DFT results

* Sc6O3N2 (#12): PBEsol volume per atom 12.0 A^3/atom
* PtPd8As2 (P-1), neutral Pd vacancy (next to 3 As, 8 Pd and 2 Pt), 33-atom cell, from the pure elements: SOGGA (remark: doubtful: it includes the strain energy of another functional's geometry) E_f 1.31 eV